Compound  Case  Method  Remark  Result
near-interface Ge dangling bond backed by three Ge, GeO₂ on Ge(001)  0.9 Å into the Ge from interface 1, total charge +1, reaction: Ge-H → bare Ge + H in a nearby bond  r²SCAN + harmonic transition-state theory  one path at one site in one model; a carrier stays in the bands, so the reacting atoms have another charge; only H's modes are counted; no tunnelling; not checked against measurements  kinetic isotope effect on the forward rate, hydrogen over deuterium (at 125 °C) 1.8; kinetic isotope effect on the forward rate, hydrogen over deuterium (at 400 °C) 1.6; kinetic isotope effect on the reverse rate, hydrogen over deuterium (at 125 °C) 1.5; kinetic isotope effect on the reverse rate, hydrogen over deuterium (at 400 °C) 1.4
near-interface Si dangling bond backed by three Si, HfSiO₄ on Si(001)  0.6 Å into the Si from interface 1, the upper (001) face of Si against HfSiO4, total charge 0, reaction: among the atoms of Si• + HCl, a step that breaks Cl-H and forms Si-H  r²SCAN + harmonic transition-state theory  one path at one site in one model; a more direct path may be much lower; only H's modes are counted; no tunnelling; not checked against measurements  kinetic isotope effect on the forward rate, hydrogen over deuterium (at 125 °C) 2.1; kinetic isotope effect on the forward rate, hydrogen over deuterium (at 400 °C) 1.7
trivalent silicon center bonded to one Si and two O atoms near the interface in SiO₂-covered Si₀.₇₅Ge₀.₂₅(110) strained to match Si  1.4 Å into the amorphous SiO2 from interface 1, total charge -1, reaction: Si-H → H in one of that atom's back bonds  r²SCAN + harmonic transition-state theory  one path at one site in one model; the bonds that change differ from those named; an end point may not be fully relaxed; the reactants have a lower arrangement; only H's modes are counted; no tunnelling; the same calculation in HSE06 missed its lab check  kinetic isotope effect on the forward rate, hydrogen over deuterium (at 125 °C) 1.9; kinetic isotope effect on the forward rate, hydrogen over deuterium (at 400 °C) 1.6
an O vacancy near the interface of amorphous Al2O3 on amorphous SiO2  5.2 Å into the amorphous Al2O3 from interface 1, total charge 0, reaction: among the atoms of the O vacancy + H2, a step that breaks Al-O, Al-H, Al-H, Al-O, Al-H and Al-O and forms Al-O, Al-O, Al-O and Al-H  r²SCAN + harmonic transition-state theory  one path at one site in one model; a more direct path may be much lower; more than one step, with one saddle converged; only H's modes are counted, with one too many at the saddle; no tunnelling; not checked against measurements  kinetic isotope effect on the forward rate, hydrogen over deuterium (at 125 °C) 1.4; kinetic isotope effect on the forward rate, hydrogen over deuterium (at 400 °C) 1.1
a Si dangling bond (backed by two N and one O) near the interface of Si4O5N2 on Si(001)  1.9 Å into the amorphous Si4O5N2 from interface 1, total charge 0, reaction: Si-H + H2S → Si-SH + H2  r²SCAN + harmonic transition-state theory  one path at one site in one model; an end point may not be fully relaxed; only H's modes are counted; no tunnelling; not checked against measurements  kinetic isotope effect on the forward rate, hydrogen over deuterium (at 125 °C) 2.5; kinetic isotope effect on the forward rate, hydrogen over deuterium (at 400 °C) 1.9
single O vacancy in the near-interface region of an amorphous SiO₂/(2̄01)-oriented β-Ga₂O₃ structure  5.1 Å into the amorphous SiO2 from interface 1, total charge 0, reaction: Si-Si + H2 → Si-H + H-Si  r²SCAN + harmonic transition-state theory  one path at one site in one model; the reactants have a lower arrangement; only H's modes are counted; no tunnelling; not checked against measurements  kinetic isotope effect on the forward rate, hydrogen over deuterium (at 125 °C) 2.0; kinetic isotope effect on the forward rate, hydrogen over deuterium (at 400 °C) 2.0